compound & symmetry & theory & remark & formation energy referenced to the P4mm phases of PbTiO$_3$ and SnTiO$_3$ [meV per atom] \\
\hline
SnPbTi2O6 & I4mm & HSE06 hybrid DFT & doubtful: it includes the strain energy of another functional's geometry & -4.112 \\